First-principles data

LAK + Landauer transport run on bcc-Mo Σ17(530)[001] STGB (solute: O), interstitial solute, areal density 3.46 nm⁻² (remark: the same calculation in r2SCAN missed its lab check on pure metals' clean boundaries; the solute changed the boundary's structure; may not be converged) finished: change in specific resistance relative to the clean grain boundary = 0.211 fΩ m², ASR (area-specific resistance) = 1.15 fΩ m², mean electron reflectance = 57.0 %, areal Landauer conductance = 0.4970 ×10¹⁵ S/m²
r2SCAN + Landauer transport run on Cl at the Σ5 (210)[001] symmetric tilt grain boundary in fcc Rh, sitting substitutionally on Rh positions, solute excess counted as 3.1 solute atoms per nm² (remark: this method missed its lab check on pure metals' clean boundaries; may not be converged) finished: change in specific resistance relative to the clean grain boundary = 0.188 fΩ m², ASR (area-specific resistance) = 0.497 fΩ m², mean electron reflectance = 53.9 %, areal Landauer conductance = 1.085 ×10¹⁵ S/m²
r2SCAN + Landauer transport run on Mo at the Σ5 (310)[001] symmetric tilt grain boundary in fcc Cu, sitting substitutionally on Cu positions, solute excess counted as 1.24 solute atoms per nm² (remark: this method missed its lab check on pure metals' clean boundaries; what a magnetic solute adds depends strongly on the functional; the functionals differ on the solute's moment; may not be converged) finished: change in specific resistance relative to the clean grain boundary = 0.223 fΩ m², ASR (area-specific resistance) = 0.375 fΩ m², mean electron reflectance = 30.0 %, areal Landauer conductance = 0.8001 ×10¹⁵ S/m²
LAK + Landauer transport run on substitutional S on the Ni site at the Σ5(310)[001] symmetric tilt grain boundary of CsCl-type NiAl, solute coverage 1.29 atoms/nm² (remark: the same calculation in r2SCAN missed its lab check on pure metals' clean boundaries; may not be converged) finished: change in specific resistance relative to the clean grain boundary = 0.227 fΩ m², ASR (area-specific resistance) = 0.822 fΩ m², mean electron reflectance = 45.0 %, areal Landauer conductance = 0.5481 ×10¹⁵ S/m²
r2SCAN + Landauer transport run on Co at a (11-21)[1-100] STGB in hcp Ru, sitting substitutionally on Ru positions, solute excess counted as 2.39 solute atoms per nm² (remark: this method missed its lab check on pure metals' clean boundaries; what a magnetic solute adds depends strongly on the functional; the functionals differ on the solute's moment; may not be converged) finished: change in specific resistance relative to the clean grain boundary = 0.049 fΩ m², ASR (area-specific resistance) = 0.446 fΩ m², mean electron reflectance = 41.1 %, areal Landauer conductance = 0.9233 ×10¹⁵ S/m²